{"formula": "TiTaWGa", "sg": "#216", "xc": "HSE06 hybrid DFT", "lowest q = 0 optical phonon frequency ν_opt (minus sign if imaginary) [cm-1]": 155.6}
{"formula": "AgAuSn2", "sg": "#123", "case": "at the lattice parameters of AgInSn2", "xc": "HSEsol", "lowest q = 0 optical phonon frequency ν_opt (minus sign if imaginary) [cm-1]": -27.02}
{"formula": "BaAu2Sn2", "sg": "#139", "xc": "SOGGA", "lowest q = 0 optical phonon frequency ν_opt (minus sign if imaginary) [cm-1]": 46.88}
{"formula": "WZ indium phosphide", "case": "+4.5% [11-20]/[0001] shear strain", "xc": "vdW-DF-cx", "lowest q = 0 optical phonon frequency ν_opt (minus sign if imaginary) [cm-1]": 44.33}
{"formula": "SrMgZnGa2", "sg": "#119", "case": "at p = 1 GPa", "xc": "HISS", "lowest q = 0 optical phonon frequency ν_opt (minus sign if imaginary) [cm-1]": 99.19}
{"formula": "AgCuCdSiSe4", "sg": "#82", "case": "at the lattice parameters of AgCuZnSiSe4", "xc": "r2SCAN meta-GGA", "lowest q = 0 optical phonon frequency ν_opt (minus sign if imaginary) [cm-1]": 24.59}
{"formula": "Cd4BeS5", "sg": "#119", "xc": "r2SCAN meta-GGA", "lowest q = 0 optical phonon frequency ν_opt (minus sign if imaginary) [cm-1]": 40.00}
{"formula": "MoPdNi4", "sg": "#216", "xc": "DFT (PBEsol)", "lowest q = 0 optical phonon frequency ν_opt (minus sign if imaginary) [cm-1]": 102.3}